At the r²SCAN level, Pt₅AlSi (P4/mmm) shows a mean Bader basin volume V_Bader of Pt of 18.6 Å^3, a mean Bader basin volume V_Bader of Al of 5.2 Å^3 and a mean Bader basin volume V_Bader of Si of 7.4 Å^3.
According to r²SCAN, Mg₅Au₃Sn (P6₃/mcm) has a mean Bader basin volume V_Bader of Mg of 6.5 Å^3, a mean Bader basin volume V_Bader of Au of 38.5 Å^3 and a mean Bader basin volume V_Bader of Sn of 26.4 Å^3.
According to r²SCAN, Mg₆Ga₅Sn (Cmmm) has a mean Bader basin volume V_Bader of Mg of 6.9 Å^3, a mean Bader basin volume V_Bader of Ga of 30.5 Å^3 and a mean Bader basin volume V_Bader of Sn of 37.8 Å^3.
According to r²SCAN, PdAg (Pmmn) has a mean Bader basin volume V_Bader of Pd of 16.2 Å^3 and a mean Bader basin volume V_Bader of Ag of 15.8 Å^3.
At the r²SCAN level, YCu₁₁Si (C2/m) shows a mean Bader basin volume V_Bader of Y of 14.4 Å^3, a mean Bader basin volume V_Bader of Cu of 12.7 Å^3 and a mean Bader basin volume V_Bader of Si of 13.7 Å^3.
According to r2SCAN+rVV10, NaAg₂BiI₆ (R3) has a mean Bader basin volume V_Bader of Na of 10.1 Å^3, a mean Bader basin volume V_Bader of Ag of 21.0 Å^3, a mean Bader basin volume V_Bader of Bi of 24.5 Å^3 and a mean Bader basin volume V_Bader of I of 46.2 Å^3.
At the r²SCAN level, VNi₆Rh₂ (C2/m) shows a mean Bader basin volume V_Bader of V of 8.9 Å^3, a mean Bader basin volume V_Bader of Ni of 10.9 Å^3 and a mean Bader basin volume V_Bader of Rh of 14.9 Å^3.
At the r²SCAN level, YZrAg (Cmcm) shows a mean Bader basin volume V_Bader of Y of 17.6 Å^3, a mean Bader basin volume V_Bader of Zr of 24.7 Å^3 and a mean Bader basin volume V_Bader of Ag of 29.0 Å^3.
According to r2SCAN+rVV10, Rb₃MnSc₂Se₆ (C2/m) has a mean Bader basin volume V_Bader of Rb of 26.9 Å^3, a mean Bader basin volume V_Bader of Mn of 11.9 Å^3, a mean Bader basin volume V_Bader of Sc of 11.0 Å^3 and a mean Bader basin volume V_Bader of Se of 34.2 Å^3.
At the r²SCAN level, YbPd₂Al₃ (P6/mmm) shows a mean Bader basin volume V_Bader of Yb of 16.3 Å^3, a mean Bader basin volume V_Bader of Pd of 27.9 Å^3 and a mean Bader basin volume V_Bader of Al of 11.2 Å^3.
At the r²SCAN level, Na₃NpZr₂S₆ (C2/m) shows a mean Bader basin volume V_Bader of Na of 9.0 Å^3, a mean Bader basin volume V_Bader of Np of 20.4 Å^3, a mean Bader basin volume V_Bader of Zr of 13.7 Å^3 and a mean Bader basin volume V_Bader of S of 29.7 Å^3.
At the r²SCAN level, CaAuAl₃ (I4mm) shows a mean Bader basin volume V_Bader of Ca of 14.2 Å^3, a mean Bader basin volume V_Bader of Au of 36.9 Å^3 and a mean Bader basin volume V_Bader of Al of 16.5 Å^3.
At the r2SCAN+rVV10 level, FrNpS₂ (P6₃/mmc) shows a mean Bader basin volume V_Bader of Fr of 39.6 Å^3, a mean Bader basin volume V_Bader of Np of 21.6 Å^3 and a mean Bader basin volume V_Bader of S of 31.7 Å^3.
At the r²SCAN level, ScZn₂Ge (P4/mmm) shows a mean Bader basin volume V_Bader of Sc of 11.0 Å^3, a mean Bader basin volume V_Bader of Zn of 16.3 Å^3 and a mean Bader basin volume V_Bader of Ge of 21.7 Å^3.
At the r2SCAN+rVV10 level, GdI4 (C2/m) shows a mean Bader basin volume V_Bader of Gd of 18.2 Å^3 and a mean Bader basin volume V_Bader of I of 50.9 Å^3.
According to r²SCAN, Ca₄SeS₃ (P2/c) has a mean Bader basin volume V_Bader of Ca of 13.4 Å^3, a mean Bader basin volume V_Bader of Se of 36.5 Å^3 and a mean Bader basin volume V_Bader of S of 33.5 Å^3.
According to r²SCAN, Zr₂Co₆C (Fm-3m) has a mean Bader basin volume V_Bader of Zr of 11.9 Å^3, a mean Bader basin volume V_Bader of Co of 12.1 Å^3 and a mean Bader basin volume V_Bader of C of 8.0 Å^3.
At the r²SCAN level, Pd15Cu4Au (P4/mmm) shows a mean Bader basin volume V_Bader of Pd of 15.1 Å^3, a mean Bader basin volume V_Bader of Cu of 11.1 Å^3 and a mean Bader basin volume V_Bader of Au of 17.0 Å^3.
According to r²SCAN, Mg₃Co₂Al₇ (C2/c) has a mean Bader basin volume V_Bader of Mg of 6.6 Å^3, a mean Bader basin volume V_Bader of Co of 33.3 Å^3 and a mean Bader basin volume V_Bader of Al of 16.4 Å^3.
At the r²SCAN level, Ca6Tl5Sn (Cmmm) shows a mean Bader basin volume V_Bader of Ca of 15.6 Å^3, a mean Bader basin volume V_Bader of Tl of 41.1 Å^3 and a mean Bader basin volume V_Bader of Sn of 45.1 Å^3.
According to r2SCAN+rVV10, C₉H₆AuClN₃PS₃ (P-1) has a mean Bader basin volume V_Bader of Au of 30.2 Å^3, a mean Bader basin volume V_Bader of C of 11.1 Å^3, a mean Bader basin volume V_Bader of P of 9.5 Å^3, a mean Bader basin volume V_Bader of N of 15.8 Å^3, a mean Bader basin volume V_Bader of H of 6.1 Å^3 and a mean Bader basin volume V_Bader of S of 24.1 Å^3.
According to r²SCAN, Sr3Zn2Al9 (Immm) has a mean Bader basin volume V_Bader of Sr of 18.7 Å^3, a mean Bader basin volume V_Bader of Zn of 21.9 Å^3 and a mean Bader basin volume V_Bader of Al of 22.2 Å^3.
According to r2SCAN+rVV10, Fr2SiTe3 (C2/m) has a mean Bader basin volume V_Bader of Fr of 46.4 Å^3, a mean Bader basin volume V_Bader of Si of 16.4 Å^3 and a mean Bader basin volume V_Bader of Te of 53.6 Å^3.
At the r2SCAN+rVV10 level, SrY₂S₄ (Cmcm) shows a mean Bader basin volume V_Bader of Sr of 18.7 Å^3, a mean Bader basin volume V_Bader of Y of 14.4 Å^3 and a mean Bader basin volume V_Bader of S of 31.0 Å^3.